Within r²SCAN+U, Sr$_2$CoSi$_2$O$_7$ (space group #113) is found to have a maximum phonon frequency of 1064 cm^-1, a highest Γ-point LO phonon wavenumber of 1061 cm^-1, a first moment of the normalized phonon density of states of 414 cm^-1, a Debye temperature from the first moment of the phonon density of states of 795 K, a width of the largest phonon bandgap of 162 cm^-1 and a vibrational energy at 0 K of 77.1 meV atom⁻¹.
Within r²SCAN+U, MnGaF$_5$·2H$_2$O (space group #74) is found to have a maximum phonon frequency of 3687 cm^-1, a highest Γ-point LO phonon wavenumber of 3687 cm^-1, a first moment of the normalized phonon density of states of 723 cm^-1, a Debye temperature from the first moment of the phonon density of states of 1386 K, a width of the largest phonon bandgap of 1873 cm^-1 and a vibrational energy at 0 K of 134.4 meV atom⁻¹.
Within r2SCAN meta-GGA, SrCa3F8 (space group Pm-3m) is found to have a maximum phonon frequency of 452 cm^-1, a highest Γ-point LO phonon wavenumber of 452 cm^-1, a first moment of the normalized phonon density of states of 246 cm^-1, a Debye temperature from the first moment of the phonon density of states of 472 K, a width of the largest phonon bandgap of 0 cm^-1 and a vibrational energy at 0 K of 45.7 meV atom⁻¹.
ordered Cd$_{0.75}$Zn$_{0.25}$O (space group #65) was studied in r2SCAN meta-GGA (remark: has imaginary modes; may be too low, without LO-TO splitting), where its maximum phonon frequency equals 520 cm^-1.
Within r²SCAN+rVV10, C$_6$H$_4$Cl$_2$N$_2$NiO (space group #13) is found to have a maximum phonon frequency of 3227 cm^-1, a first moment of the normalized phonon density of states of 901 cm^-1, a Debye temperature from the first moment of the phonon density of states of 1729 K, a width of the largest phonon bandgap of 1535 cm^-1, a vibrational energy at 0 K of 167.6 meV atom⁻¹ and a gravimetric heat capacity at constant volume (298 K) of 0.755 J/g·K.
Within r2SCAN meta-GGA, Na2Y2O(BO3)2 (space group P21/c) is found to have a maximum phonon frequency of 1406 cm^-1, a highest Γ-point LO phonon wavenumber of 1401 cm^-1, a first moment of the normalized phonon density of states of 446 cm^-1, a Debye temperature from the first moment of the phonon density of states of 857 K, a width of the largest phonon bandgap of 232 cm^-1 and a vibrational energy at 0 K of 83.0 meV atom⁻¹.
zinc tetrafluoroborate (Zn(BF$_4$)$_2$) (space group #15) was studied in r²SCAN+rVV10, where its maximum phonon frequency equals 1334 cm^-1, its highest Γ-point LO phonon wavenumber equals 1334 cm^-1, its first moment of the normalized phonon density of states equals 447 cm^-1, its Debye temperature from the first moment of the phonon density of states equals 857 K, its width of the largest phonon bandgap equals 162 cm^-1 and its vibrational energy at 0 K equals 83.0 meV atom⁻¹.
Within r2SCAN meta-GGA, tantalum nickel nitride (Ta$_4$Ni$_2$N) (space group #227) is found to have a maximum phonon frequency of 611 cm^-1, a first moment of the normalized phonon density of states of 222 cm^-1, a Debye temperature from the first moment of the phonon density of states of 425 K, a width of the largest phonon bandgap of 302 cm^-1, a vibrational energy at 0 K of 41.2 meV atom⁻¹ and a gravimetric heat capacity at constant volume (298 K) of 0.181 J/g·K.
Within r2SCAN meta-GGA, Ti$_4$CN$_3$ (space group #221) is found to have a maximum phonon frequency of 692 cm^-1, a first moment of the normalized phonon density of states of 409 cm^-1, a Debye temperature from the first moment of the phonon density of states of 785 K, a width of the largest phonon bandgap of 119 cm^-1, a vibrational energy at 0 K of 76.1 meV atom⁻¹ and a gravimetric heat capacity at constant volume (298 K) of 0.585 J/g·K.
Within r2SCAN meta-GGA, Cd$_4$OF$_6$ (space group #137) is found to have a maximum phonon frequency of 513 cm^-1, a highest Γ-point LO phonon wavenumber of 513 cm^-1, a first moment of the normalized phonon density of states of 229 cm^-1, a Debye temperature from the first moment of the phonon density of states of 439 K, a width of the largest phonon bandgap of 39 cm^-1 and a vibrational energy at 0 K of 42.5 meV atom⁻¹.
magnesium scandium tungsten oxide (Mg$_2$ScWO$_6$) (space group #1) was studied in r²SCAN+U, where its maximum phonon frequency equals 820 cm^-1, its highest Γ-point LO phonon wavenumber equals 816 cm^-1, its first moment of the normalized phonon density of states equals 379 cm^-1, its Debye temperature from the first moment of the phonon density of states equals 727 K, its width of the largest phonon bandgap equals 62 cm^-1 and its vibrational energy at 0 K equals 70.5 meV atom⁻¹.
Within r2SCAN meta-GGA, strontium tantalum oxide (Sr$_6$TaO$_8$) (space group #225) (remark: may be too low, without LO-TO splitting) is found to have a maximum phonon frequency of 686 cm^-1.
Within r²SCAN+rVV10, NbOF3 (space group Aem2) is found to have a maximum phonon frequency of 1037 cm^-1, a highest Γ-point LO phonon wavenumber of 1036 cm^-1, a first moment of the normalized phonon density of states of 325 cm^-1, a Debye temperature from the first moment of the phonon density of states of 624 K, a width of the largest phonon bandgap of 59 cm^-1 and a vibrational energy at 0 K of 60.5 meV atom⁻¹.
Ba$_2$Ce(CO$_3$)$_3$F (space group #11) was studied in r²SCAN+U, where its maximum phonon frequency equals 1553 cm^-1, its highest Γ-point LO phonon wavenumber equals 1548 cm^-1, its first moment of the normalized phonon density of states equals 499 cm^-1, its Debye temperature from the first moment of the phonon density of states equals 957 K, its width of the largest phonon bandgap equals 345 cm^-1 and its vibrational energy at 0 K equals 92.7 meV atom⁻¹.
gold(I) sulfide (Au$_2$S) (space group #224) was studied in r2SCAN meta-GGA, where its maximum phonon frequency equals 405 cm^-1, its first moment of the normalized phonon density of states equals 170 cm^-1, its Debye temperature from the first moment of the phonon density of states equals 327 K, its width of the largest phonon bandgap equals 205 cm^-1, its vibrational energy at 0 K equals 31.7 meV atom⁻¹ and its gravimetric heat capacity at constant volume (298 K) equals 0.160 J/g·K.
Within r2SCAN meta-GGA, nickel palladium silicide (Ni$_3$PdSi$_4$) (space group #11) is found to have a maximum phonon frequency of 417 cm^-1, a first moment of the normalized phonon density of states of 246 cm^-1, a Debye temperature from the first moment of the phonon density of states of 471 K, a width of the largest phonon bandgap of 8 cm^-1, a vibrational energy at 0 K of 45.7 meV atom⁻¹ and a gravimetric heat capacity at constant volume (298 K) of 0.445 J/g·K.
Within r²SCAN+U, BaNiCr2O8 (space group R-3) is found to have a maximum phonon frequency of 987 cm^-1, a highest Γ-point LO phonon wavenumber of 979 cm^-1, a first moment of the normalized phonon density of states of 397 cm^-1, a Debye temperature from the first moment of the phonon density of states of 762 K, a width of the largest phonon bandgap of 429 cm^-1 and a vibrational energy at 0 K of 73.9 meV atom⁻¹.
Within r²SCAN+U, MnPtAsO6 (space group C2/c) (remark: may be too low, without LO-TO splitting) is found to have a maximum phonon frequency of 690 cm^-1.
Within r²SCAN+U, MgMn$_2$(BO$_3$)$_2$ (space group #148) is found to have a maximum phonon frequency of 1352 cm^-1, a highest Γ-point LO phonon wavenumber of 1352 cm^-1, a first moment of the normalized phonon density of states of 495 cm^-1, a Debye temperature from the first moment of the phonon density of states of 950 K, a width of the largest phonon bandgap of 271 cm^-1 and a vibrational energy at 0 K of 92.1 meV atom⁻¹.
Within r2SCAN meta-GGA, gamma-lithium beryllium silicate is found to have a maximum phonon frequency of 1079 cm^-1, a highest Γ-point LO phonon wavenumber of 1079 cm^-1, a first moment of the normalized phonon density of states of 524 cm^-1, a Debye temperature from the first moment of the phonon density of states of 1004 K, a width of the largest phonon bandgap of 91 cm^-1 and a vibrational energy at 0 K of 97.4 meV atom⁻¹.
C$_6$H$_3$Li$_2$N$_3$O$_7$ (space group #4) was studied in r²SCAN+rVV10, where its maximum phonon frequency equals 3197 cm^-1, its first moment of the normalized phonon density of states equals 800 cm^-1, its Debye temperature from the first moment of the phonon density of states equals 1535 K, its width of the largest phonon bandgap equals 1395 cm^-1, its vibrational energy at 0 K equals 148.8 meV atom⁻¹ and its gravimetric heat capacity at constant volume (298 K) equals 1.05 J/g·K.
RbCuBr3 (space group I4/mmm) was studied in r²SCAN+rVV10 (remark: may be too low, without LO-TO splitting), where its maximum phonon frequency equals 269 cm^-1.
Ba$_2$H$_3$Br (space group #164) was studied in r2SCAN meta-GGA, where its maximum phonon frequency equals 996 cm^-1, its highest Γ-point LO phonon wavenumber equals 996 cm^-1, its first moment of the normalized phonon density of states equals 412 cm^-1, its Debye temperature from the first moment of the phonon density of states equals 791 K, its width of the largest phonon bandgap equals 330 cm^-1 and its vibrational energy at 0 K equals 76.7 meV atom⁻¹.
β-lithium iron phosphate was studied in r²SCAN+U, where its maximum phonon frequency equals 1149 cm^-1, its highest Γ-point LO phonon wavenumber equals 1148 cm^-1, its first moment of the normalized phonon density of states equals 463 cm^-1, its Debye temperature from the first moment of the phonon density of states equals 887 K, its width of the largest phonon bandgap equals 296 cm^-1 and its vibrational energy at 0 K equals 86.0 meV atom⁻¹.
intermetallic MnCu$_7$ (space group #225) was studied in r2SCAN meta-GGA, where its maximum phonon frequency equals 275 cm^-1, its first moment of the normalized phonon density of states equals 168 cm^-1, its Debye temperature from the first moment of the phonon density of states equals 322 K, its width of the largest phonon bandgap equals 0 cm^-1, its vibrational energy at 0 K equals 31.3 meV atom⁻¹ and its gravimetric heat capacity at constant volume (298 K) equals 0.376 J/g·K.
BaLaAgTe2S (space group Cmcm) was studied in r²SCAN+rVV10, where its maximum phonon frequency equals 246 cm^-1, its first moment of the normalized phonon density of states equals 110 cm^-1, its Debye temperature from the first moment of the phonon density of states equals 212 K, its width of the largest phonon bandgap equals 35 cm^-1, its vibrational energy at 0 K equals 20.5 meV atom⁻¹ and its gravimetric heat capacity at constant volume (298 K) equals 0.217 J/g·K.
sodium cadmium bromide (Na$_2$Cd$_3$Br$_8$) (space group #12) was studied in r²SCAN+rVV10, where its maximum phonon frequency equals 203 cm^-1, its highest Γ-point LO phonon wavenumber equals 203 cm^-1, its first moment of the normalized phonon density of states equals 105 cm^-1, its Debye temperature from the first moment of the phonon density of states equals 202 K, its width of the largest phonon bandgap equals 0 cm^-1 and its vibrational energy at 0 K equals 19.6 meV atom⁻¹.
Within r2SCAN meta-GGA, sodium zinc platinum oxide (Na$_2$ZnPt$_2$O$_6$) (space group #12) is found to have a maximum phonon frequency of 633 cm^-1, a highest Γ-point LO phonon wavenumber of 633 cm^-1, a first moment of the normalized phonon density of states of 346 cm^-1, a Debye temperature from the first moment of the phonon density of states of 664 K, a width of the largest phonon bandgap of 53 cm^-1 and a vibrational energy at 0 K of 64.4 meV atom⁻¹.
Within r²SCAN+U, CaFe$_3$O(PO$_4$)$_3$ (space group #11) is found to have a maximum phonon frequency of 1234 cm^-1, a highest Γ-point LO phonon wavenumber of 1234 cm^-1, a first moment of the normalized phonon density of states of 471 cm^-1, a Debye temperature from the first moment of the phonon density of states of 904 K, a width of the largest phonon bandgap of 256 cm^-1 and a vibrational energy at 0 K of 87.7 meV atom⁻¹.
Within r2SCAN meta-GGA, barium diselenite (BaSe$_2$O$_5$) (space group #14) is found to have a maximum phonon frequency of 875 cm^-1, a first moment of the normalized phonon density of states of 322 cm^-1, a Debye temperature from the first moment of the phonon density of states of 617 K, a width of the largest phonon bandgap of 174 cm^-1, a vibrational energy at 0 K of 59.9 meV atom⁻¹ and a gravimetric heat capacity at constant volume (298 K) of 0.419 J/g·K.
Within r²SCAN+U, CaTi4O8 (space group P-1) is found to have a maximum phonon frequency of 753 cm^-1, a highest Γ-point LO phonon wavenumber of 752 cm^-1, a first moment of the normalized phonon density of states of 377 cm^-1, a Debye temperature from the first moment of the phonon density of states of 723 K, a width of the largest phonon bandgap of 0 cm^-1 and a vibrational energy at 0 K of 70.1 meV atom⁻¹.
monoclinic yttrium oxyhydroxide was studied in r2SCAN meta-GGA, where its maximum phonon frequency equals 3813 cm^-1, its highest Γ-point LO phonon wavenumber equals 3813 cm^-1, its first moment of the normalized phonon density of states equals 644 cm^-1, its Debye temperature from the first moment of the phonon density of states equals 1235 K, its width of the largest phonon bandgap equals 2973 cm^-1 and its vibrational energy at 0 K equals 119.8 meV atom⁻¹.